At the rev-vdW-DF2 level, hexagonal WTiSe4 (P-6m2, hexagonal) shows a mean atomic volume of 21.2 Å3/atom.

According to PET-OMAD-S (machine-learned potential), Ga2AlInP4 (P-42m) (1 + 1 superlattice) has a mean atomic volume of 21.4 Å3/atom.

In the lab, BaSnO3 (Pm-3m) shows a = 4.101 Å (cubic perovskite, powder, X-ray diffraction) and a density of 7.24 g/cm³. At the PBEsol level, cubic barium tin oxide (Pm-3m, cubic) shows an a-axis lattice constant of 4.122 Å, a density ρ of 7.209 g/cc, an average nearest-neighbor distance of 2.232 Å and an average bond length from Sn to its 6 closest atoms of 2.061 Å.

According to PBE, tetragonal SiGeC6 (P-4m2, tetragonal) (periodic 1/1 multilayer) has an elastic constant C33 of 629.4 GPa, an elastic constant C44 of 275.2 GPa, a Poisson's ratio (Voigt–Reuss–Hill average) of 0.147, a Vickers hardness (empirical model) of 36.62 GPa, a longitudinal wave velocity of the polycrystalline aggregate of 11.71 km s⁻¹ and a transverse elastic wave velocity in the polycrystal of 7.532 km s⁻¹.

According to HSE06, a 2D slab of LuLaGeI2 (parallel-stacked bilayer, I on top of I) (remark: doubtful: the run may have ended in a false, metastable or unconverged electronic or spin state) has a calculated minimum direct band gap of 0.492 eV.

At the PBE level, orthorhombic VTi2ZrSi4 (Pmmm, orthorhombic) shows an enthalpy of formation of -0.46 eV atom⁻¹.

According to r2SCAN+D4, CuPt-ordered InGaSb2 (R3m) (remark: doubtful: it includes the strain energy of another functional's geometry) has an enthalpy of formation of -0.18 eV atom⁻¹.

According to LAK, monoclinic NbZrCaBaO6 (Cm, monoclinic) (periodic 1/1 multilayer) (remark: doubtful) has a density of electronic states g(E) within roughly 0.4 eV on either side of the Fermi level of 0.216 states/eV per atom.

At the MACE-MPA-0 (machine-learned potential) level, TiNbRe2 (C2/m) shows a mean atomic volume of 15.7 Å3/atom.

At the r2SCAN level, tetragonal Pb2Sn2Se2TeS (P4/mmm, tetragonal) (periodic 2/2 multilayer) shows an enthalpy of formation of -0.46 eV atom⁻¹.

According to AM05, NaAgAu2O2 (Cmme) (1 + 1 superlattice) (remark: doubtful) has a directionally averaged hole effective mass (harmonic mean) of 0.693 m0.

According to PBE+D3(BJ), a sheet of Bi2SeTe2 (two layers, turned 180°, Te over Te) has a binding energy per unit area between the two layers of 0.232 J m⁻².